r2SCAN predicts that Ca migration by the vacancy mechanism in TiSi2 (Cmcm) (on Si's site, paired with a vacancy of Si, axes a < c < b) (remark: this method missed its lab check) has an activation energy for diffusion with a frozen-in vacancy concentration of 0.49 eV.
r2SCAN on HSE06 geometries predicts that Zr_Al-V_N in Al1 N1 (charge +1, spin 1/2, about Cs symmetry, nucleus: N with 4 Al at 1.88 to 1.89 Å, 3.7 Å from the atom with the most spin, mean of 2 alike) (remark: in a test radical the isotropic part was over 25% off the all-electron value) has an isotropic part of the nitrogen-14 hyperfine tensor of 10.7 MHz and a ¹⁴N anisotropic hyperfine constant b (A∥ = a + 2b) of 1.55 MHz.
harmonic transition-state theory on optB88-vdW//rev-vdW-DF2 predicts that F loss from WOF₄* to give WOF₃* and F* on the Si-terminated (112) facet of tetragonal-phase WSi₂ already carrying 5.6 I adatoms per nm² (supercell area of 1.24 nm²) (remark: the same calculation in rev-vdW-DF2 missed its lab check on clean surfaces' barriers; the surface itself rearranges; the layer has a lower arrangement that the search missed; the layer rearranges into a higher form than its reference, and a lower one may exist; may include a further rebuilding of the surface; may be too fast, as any rise to the separated fragments isn't counted) has a decadic logarithm of the forward rate coefficient in s⁻¹ at 200 °C of 1.1, a decadic logarithm of the forward rate coefficient in s⁻¹ at 300 °C of 3.0 and a decadic logarithm of the forward rate coefficient in s⁻¹ at 400 °C of 4.4.
DLPNO-CCSD(T)/CBS//B3LYP-D4 plus ωB97M-V/SMD solvation predicts that the H₂O₂ + SiF₂(OH)(CH₂SiH₃) reaction yielding H₂O + SiF₂(OH)(OCH₂SiH₃) in water (undissociated species, c = 1 mol/L, pure H2O as implicit solvent only) (remark: checked against only a few measurements) has a free-energy change ΔG from reactants to products at 25 °C of -306.1 kJ mol⁻¹.
rev-vdW-DF2 predicts that CH₃OH(ads) on F-precovered Rh(111) with an F areal density of 9.9 × 10^14 cm⁻² (supercell area of 1.01 nm²) (remark: this method missed its lab check on clean surfaces) has an E_ads (negative if bound) of -1.60 eV and a change in adsorption energy relative to the clean surface (positive = weaker binding) of -0.94 eV.
r2SCAN molecular dynamics predicts that the recoil ejection of F from the surface of bare α-Al₂O₃(0001) treated so that O is replaced by 2 F (0.7 per nm²) (PKA: F with 3 F–Al bonds to the surface, depth from topmost atom: 2.33 Å, E_PKA = 14.97 eV, direction: outward normal, cell: 1.37 nm², temperature: 0 K, one trajectory) has an outward normal displacement of F at t = 43.19 fs of 3.55 angstrom and an outward normal displacement of F at t = 52.34 fs of 4.03 angstrom.
r2SCAN+rVV10 predicts that a β-Ga₂O₃(001) slab in vacuum (6 cation layers, bulk space group C2/m) (2×1, NH groups on 2 O sites per face per 37 Å² cell, cell for indices 12.2 × 3.0 × 5.8 Å) (remark: not checked against measurements) has an avg. bond length of surface N (CN = 4) of 1.97 angstrom, a mean net Bader charge of surface N coordinated to 4 metal atoms of -1.57 e, an average metal–NH₂ bond length of surface μ_2-NH₂ of 2.01 angstrom and a ⟨q_Bader⟩ of μ_2-NH₂ at the surface of -0.45 e.
r2SCAN+rVV10//rev-vdW-DF2 gives the reaction Cu(hfac)2* + H* → Cu(hfac)* + Hhfac* on Al/Cu-terminated η2-CuAl(001) (axes b < c < a) (Hhfac: hexafluoroacetylacetone (enol), hfac: hexafluoroacetylacetonate) (remark: the same calculation in rev-vdW-DF2 missed its lab check) a transition-state energy relative to the separately adsorbed reactants of 1.69 eV.
r2SCAN+rVV10//rev-vdW-DF2 gives the surface reaction N₂H₄* → NH₂NH* + H* on the (211) face of iridium at an initial methylcyclopentadienyl (MeCp) coverage of 1.6 nm⁻² (supercell area of 1.82 nm²) (remark: the same calculation in rev-vdW-DF2 missed its lab check on clean surfaces' barriers; any barrier to entering the layer is left out) a transition-state energy referenced to the vapour-phase reactant of -1.31 eV.
r2SCAN+rVV10 predicts that the etch step *GeBr + HBr(g) → *GeBr-Br + H (on 1 O) (HBr splitting its H-Br bond; once the site has reacted with 1 HBr) on bare GeO₂ rutile (110) (cell area 1.07 nm²) (remark: not checked against measurements; other bonds change too; sensitive to the slab's thickness) has a reaction energy from separated reactants to product of -1.51 eV.
B3LYP-D4/C-PCM predicts that the second intermediate in the aqueous cleavage of the Si-Si bond of Si(OH)₃-SiH(SiH₃)₂ (a cluster model of silicon) by HF₂⁻ (3 further explicit waters, etchant at 1 mol/L, associative path; at this point: with the bond broken and a new group on the center) has a Si–Si(leaving group) distance of 4.367 angstrom, a new Si–F bond length of 1.609 angstrom and an angle between the newly bound group and the leaving group at the reaction center of 146 deg.
r2SCAN gives the Ti-B pair (Ti on Mo's site and interstitial B) in Mo (Im-3m) (108-site supercell, 2.23 Å apart, sharing 2 host neighbours, B beside 5 Mo) a V_rel(pair) − ΣV_rel(isolated defects) of 0.3 Å^3, a maximum host-atom displacement of 0.40 angstrom, a Bader charge on Ti of 1.27 e, a minimum Ti-Mo distance of 2.76 angstrom, an offset Δr(Ti) from the lattice site of 0.01 angstrom and a Bader charge on B of -1.06 e.
HSE06 gives O_C-Sn_C in diamond (C) (charge -1, spin 1/2, about C1 symmetry, nucleus: C with 4 C at 1.52 to 1.55 Å, 2.3 Å from the atom with the most spin) a ¹³C hyperfine A-tensor eigenvalue closest to zero of 20.5 MHz, an intermediate-magnitude principal value of the ¹³C hyperfine tensor of 21.1 MHz, a ¹³C hyperfine tensor eigenvalue with the largest absolute value of 28.1 MHz and a core-polarization correction to the ¹³C Fermi-contact hyperfine coupling of -1.50 MHz.
optB88-vdW//rev-vdW-DF2 predicts that the elementary step CH₃N(CH₃)CH₂CH₂* + * → CH₃N(CH₃)CHCH₂* + H* on Ni₂Al₃(101̄1) with Al termination (remark: not checked against measurements) has a ΔE of reaction with adsorbates at infinite separation of -0.12 eV.
DD-r2SCAN gives V_O-Hᵢ in m-HfO₂ (O site, CN = 3 (Hf), d_avg = 2.08 Å, M = 0 μB (q = +1), 1 μB (q = 0)) (remark: one charge is never the lowest (negative U)) a (+/0) level relative to the valence band maximum of 5.79 eV and a (+/0) level's depth below the conduction band minimum of 0.79 eV.
HSE06 on r2SCAN geometries predicts that an O atom (bonded to 1 In and 3 Zn; 3.49 Å from the defect) at an O vacancy holding one H (charge -1; as H on metal; the missing O was bonded to 1 In and 2 Zn; nearest metals Zn at 1.7 Å, In at 1.9 Å, Zn at 2.0 Å, Zn at 3.1 Å and Zn at 3.4 Å) in amorphous ternary oxide containing indium and zinc in a mole ratio of 1 to 1 (remark: such values missed their lab check; a learned potential made the glass; it may ionize in a larger cell; metals trap two of the electrons, and in HSE06 such forms are almost never as stable as charge +1) has a ¹⁷O QCC (C_Q) of 3.33 MHz.